Computed values

crystal & symmetry & case & theory & enthalpy difference with respect to the Cmmm structure [meV per atom] \\
\hline
Nb1 W1 & No. 11 & pressurized to 12 GPa & PET-MAD-S 1.6 (machine-learned potential) & 7.550 \\